TASK predicts that O vacancy near the amorphous Al₂O₃/amorphous InGaZn₄O₇ interface (distance to interface 1 = 1.0 Å, in a-InGaZn₄O₇, nearest neighbors 1 × Al, 2 × Ga, 1 × Zn) (remark: one site in one model; shallow levels aren't counted; a lower structure may be missing) has a stable charge with the Fermi level at the VBM of amorphous InGaZn4O7 of 2 e and a stable charge with the Fermi level at the CBM of amorphous InGaZn4O7 of 0.00 e.

DFT-r2SCAN predicts that copper diffusion via vacancies in cubic RuTi (Pm-3m, #221) (substitutional on the Ti site, paired with V_Ti) has a Bader charge of Cu (at the transition state) of -0.10 e, a magnetic moment of Cu (at the transition state) of 0.0 μB, a relaxation volume (at the transition state) of -3.9 Å³, a shortest Cu-Ru distance (at the transition state) of 2.68 Å and a shortest Cu-Ti distance (at the transition state) of 2.95 Å.

transition-state theory on optB88-vdW//r²SCAN+rVV10 gives the reaction [C8H11O2Si]* + Mo(CO)6 → [C8H11O2Si]Mo(CO)5* + CO at a full inhibitor layer of trimethoxy(phenyl)silane (bound by SiPh(OMe)3 + H* → SiC8H11O2* + CH4O; 2.1 per nm²), less one molecule per cell, on amorphous SiO2 with 4.1 OH per nm² (1.45 nm² cell, gas at 10 Pa) (remark: not checked against measurements; one patch of a glass that a learned potential made; the reference layer relaxed to a lower form; the slab has a lower form; with estimated vibrations) a log10 of the rate constant of the reaction from the adsorbed state in s⁻¹ (250 °C) of -3.8.

DFT-r2SCAN gives an In atom (bonded to 4 O; to 5 O without the defect; 2.17 Å from the defect) at an O vacancy (charge +2; the missing O was bonded to 1 In and 3 Zn; nearest metals Zn at 1.9 Å, Zn at 2.1 Å, In at 2.2 Å, Zn at 2.5 Å and Zn at 3.6 Å) in amorphous In-Ga-Zn oxide (In:Ga:Zn = 1:1:4) (remark: such values missed their lab check, which had only other elements; a learned potential made the glass) a quadrupole coupling C_Q of ¹¹⁵In of -147 MHz and a field-gradient asymmetry η of 0.40.

RPBE//r²SCAN+rVV10 predicts that the etch step *MoO2 + *Cl → MoO2Cl(g) (the Mo is an adatom, and takes Cl from the terrace) on Mo(110) with 5.4 Cl per nm² on its terrace (1.12 nm² cell) (remark: not checked against measurements; the open-shell product is less sure) has a desorption energy of the gaseous product (from its lowest adsorbed form found) of 3.27 eV.

ωB97M-V with measured sublimation enthalpies and rev-vdW-DF2's formation energy of the solid gives the reaction 2 Ir(CH2CHCH2)(CO)3(g) + 9 Al(CH3)3(g) → Ir2Al9(s) + 33/2 C2H2(g) + 6 CO(g) + 29 H2(g) (remark: this method missed its lab check) a reaction enthalpy at 298 K of 42.97 eV.

harmonic transition-state theory on optB88-vdW//rev-vdW-DF2 gives the dissociation of an adsorbed C6 chain into 2 adsorbed CCC fragments on the Si-terminated NiSi₂(111) surface (chain-C6: a chain of bare carbon atoms) (remark: the same calculation in rev-vdW-DF2 missed its lab check on barriers; the surface itself rearranges; a much lower path may exist) a log10 of the forward rate constant in s⁻¹ (200 °C) of -11.7, a log10 of the forward rate constant in s⁻¹ (300 °C) of -7.1 and a log10 of the forward rate constant in s⁻¹ (400 °C) of -3.8.

DFT-r2SCAN predicts that HfO₂:Ce (Pca2₁, Ce on 18.8% of cation sites) (relaxed lattice parameters and positions (zero stress), one Hf₂₆Ce₆O₆₄ SQS, no configurational averaging) (remark: not checked against measurements) has a mean optical permittivity of 5.14.